According to r2SCAN+rVV10, BaCa3Se4 (P63/mmc) has an ab-plane effective electron mass of 0.60 m0 and an electron effective mass along the c axis of 0.47 m0.

At the r2SCAN+U level, manganese(III) arsenate (Pnma) shows an electron m* (∥ b) of 0.71 m0, a conduction-band effective mass along a of 3.1 m0 and an electron effective mass along the c axis of 10 m0.

According to DFT (r2SCAN), BiSc3(BO3)4 (R32) has an ab-plane effective electron mass of 2.1 m0 and an electron effective mass along the c axis of 1.4 m0.

At the r2SCAN+rVV10 level, EuYAuTe3 (Cmcm) shows a conduction-band effective mass along a of 0.34 m0, an electron m* (∥ b) of 0.74 m0 and an electron effective mass along the c axis of 0.88 m0.

According to DFT (r2SCAN), CsGaBP2O8(OH) (P21/c) has an electron effective mass in a direction tilted 3 degrees from the perpendicular to the ab plane of 0.50 m0, a m_e* at 3° from a of 0.55 m0 and an electron m* (∥ b) of 0.60 m0.

According to r2SCAN+rVV10, C6H5N3OS (P21) has an electron effective mass m* along a direction tilted 2° from the reciprocal axis a* of 13 m0 and an electron m* (∥ b) of 20 m0.

According to r2SCAN+U+rVV10, CsBaCrCl6 (P312) has an ab-plane effective electron mass of 21 m0 and an electron effective mass along the c axis of 10 m0.

According to r2SCAN+U, Rb2VO3 (Cmcm) has an electron effective mass along the c axis of 0.93 m0, an electron m* (∥ b) of 2.7 m0 and a conduction-band effective mass along a of 7.0 m0.

According to DFT (r2SCAN), Li2PbPuS4 (P2/m) has a conduction-band effective mass along a of 4.1 m0, an electron m* (∥ b) of 9.3 m0 and an effective electron mass along c* of 15 m0.

According to r2SCAN+rVV10, Np2H2Br3Cl (P3m1) has an ab-plane effective electron mass of 19 m0.

At the DFT (r2SCAN) level, RbK3(TeO3)2 (P-3) shows an ab-plane effective electron mass of 0.99 m0 and an electron effective mass along the c axis of 1.9 m0.

According to r2SCAN+rVV10, Ba3SrPo4 (Cmmm) has an electron m* (∥ b) of 0.37 m0, a conduction-band effective mass along a of 0.38 m0 and an electron effective mass along the c axis of 0.38 m0.

At the r2SCAN+rVV10 level, C16H19NO2S (P-1) shows a m_e* at 18° from a of 11 m0, an electron effective mass at 17° from [011] of 16 m0 and an electron effective mass at 24° from the normal to the ac plane of 30 m0.

According to r2SCAN+U+rVV10, FeCl2 (C2/m) has an electron m* (∥ b) of 0.85 m0 and a conduction-band effective mass along a of 6.0 m0.

According to r2SCAN+U+rVV10, vanadium oxydibromide (Immm) has a conduction-band effective mass along a of 0.24 m0 and an electron m* (∥ b) of 0.43 m0.

At the r2SCAN+rVV10 level, C6H2Br2N2O (P212121) shows a conduction-band effective mass along a of 2.5 m0 and an electron m* (∥ b) of 4.9 m0.

At the r2SCAN+rVV10 level, C20H12Cl2HgN2 (P2/c) shows an electron effective mass at 13° from [10−1] of 4.9 m0, an electron m* (∥ b) of 14 m0 and an electron effective mass along [101] of 33 m0.

At the DFT (r2SCAN) level, Ba2NbO(PO4)2F (P21) shows an electron effective mass along the c axis of 1.8 m0 and an electron m* (∥ b) of 2.3 m0.

At the DFT (r2SCAN) level, LiInGe2O6 (C2/c) shows a m_e* at 3° from a of 0.34 m0, an electron m* (∥ b) of 0.36 m0 and an electron effective mass in a direction tilted 3 degrees from the perpendicular to the ab plane of 0.38 m0.

According to r2SCAN+rVV10, Mg2SnBr6 (P-31m) has an ab-plane effective electron mass of 0.54 m0 and an electron effective mass along the c axis of 14 m0.

At the r2SCAN+rVV10 level, Ag2HgGeTe3S (Cm) shows an electron m* (∥ b) of 0.096 m0, an electron effective mass in a direction tilted 15 degrees from the perpendicular to the ab plane of 0.16 m0 and a m_e* at 15° from a of 0.24 m0.

At the r2SCAN+rVV10 level, Sr2InAlSe5 (Cmc21) shows a conduction-band effective mass along a of 0.20 m0, an electron m* (∥ b) of 0.42 m0 and an electron effective mass along the c axis of 0.50 m0.

At the DFT (r2SCAN) level, Na2MgZrS4 (P2/m) shows an electron m* (∥ b) of 0.30 m0, an electron effective mass along [101] of 0.90 m0 and an electron effective mass at 3° from [10−1] of 9.0 m0.

At the DFT (r2SCAN) level, Dy2CF2 (P-3m1) shows an ab-plane effective electron mass of 0.46 m0 and an electron effective mass along the c axis of 0.85 m0.

At the r2SCAN+rVV10 level, thallium(III) iodate (R-3) shows an ab-plane effective electron mass of 1.2 m0 and an electron effective mass along the c axis of 2.6 m0.

At the r2SCAN+rVV10 level, C14H10BrNS (P-1) shows a m_e* at 20° from a of 2.0 m0, a m_e* at 20° from b of 3.2 m0 and an effective electron mass along c* of 9.1 m0.

According to DFT (r2SCAN), NaSc2F7 (Cmmm) has an electron effective mass along the c axis of 1.6 m0, an electron m* (∥ b) of 3.7 m0 and a conduction-band effective mass along a of 9.3 m0.

According to r2SCAN+rVV10, K3PrNd2S6 (C2/m) has an electron m* (∥ b) of 0.51 m0, a conduction-band effective mass along a of 0.51 m0 and an effective electron mass along c* of 0.72 m0.

At the r2SCAN+rVV10 level, Be2(AsO4)(OH)·2H2O (P21/c) shows an electron effective mass in a direction tilted 4 degrees from the perpendicular to the ab plane of 0.56 m0, a m_e* at 4° from a of 0.59 m0 and an electron m* (∥ b) of 0.60 m0.

According to DFT (r2SCAN), Sr7CaPd2O12 (R32) has an ab-plane effective electron mass of 3.8 m0 and an electron effective mass along the c axis of 4.4 m0.

At the DFT (r2SCAN) level, sodium orthothiosilicate (P-421c) shows an ab-plane effective electron mass of 0.33 m0 and an electron effective mass along the c axis of 0.35 m0.

At the r2SCAN+rVV10 level, KAg2NpBr8 (P-1) shows a m_e* at 3° from b of 0.23 m0 and an electron effective mass at 6° from [111] of 9.2 m0.